Calculated properties

crystal  symmetry  case  functional  remark  result
NiCu2Zn  P4/mmm, tetragonal  +1.6% uniaxial deformation along [110]  DFT-PBE  -  mean transverse strain -0.473 %
AlB2-type ZrB2  -  ε_biax = -3.6% in the (0001) plane  AM05  -  computed band gap 0.00 eV
La4N2Se3  Pnnm, orthorhombic  -  SevenNet-l3i5 (machine-learned potential)  -  lowest optical phonon at the zone centre (negative if imaginary) 29.96 cm⁻¹
InScO3  P63/mmc, hexagonal  ε_biax = -0.75% in the (0001) plane  DFT-PBEsol  -  energy relative to the unstrained cell 1.890 meV/atom; mean in-plane stress, positive in tension -2.882 GPa
Ca2VN3  C2/c, monoclinic  ε_biax = +2.25% in the (001) plane  DFT-PBEsol  -  static permittivity 18.5
TaRuN2  P-6, hexagonal  -  PW91  doubtful: it includes the strain energy of another functional's geometry  energy of formation -0.33 eV/atom
GaPN2O  Cm, monoclinic  under biaxial strain of +3% in the (001) plane, other dimensions fixed  HSE06@PBE  -  computed smallest direct gap 4.575 eV
C  -  isolated sheet  PBE+D3(BJ)  without LO-TO splitting  top optical phonon 1578 cm-1
CrTiHfN3  P3m1, trigonal  ε_biax = +1% in the (0001) plane  DFT-PBE  -  net moment 0.31 μB/atom
Sn2PtS4Se2  P3m1, trigonal  4 GPa  DFT (LDA)  -  volume 19.4 Å³/atom
In2GaAlS6  R3, rhombohedral  -  MACE-MPA-0 (machine-learned potential)  -  lowest optical phonon at the zone centre (negative if imaginary) 66.30 cm⁻¹
Mo2Re  Fmmm, orthorhombic  ε_biax = -2% in the (001) plane  PET-OMat-S (machine-learned potential)  -  volume 15.2 Å³/atom